Calculated properties

Task: estimate the GFN1-xTB (tight binding) result for Si7C6Ge in R3m (8 GPa).
Answer: cell volume per atom 12.2 A^3/atom

Q: What does MACE-MPA-0 (machine-learned potential) give for InGa3P4 in R3m?
A: The cell volume per atom is 22.3 A^3/atom.

Task: estimate the GGA-PBEsol result for K2NiF4-type Sr2HfO4.
Answer: cell volume per atom 14.9 A^3/atom

Q: What does DFT-LDA give for WMo3N4 in P3m1 (P3m1 chemical order, 6% hetero-pairs)?
A: The cell volume per atom is 9.7 A^3/atom.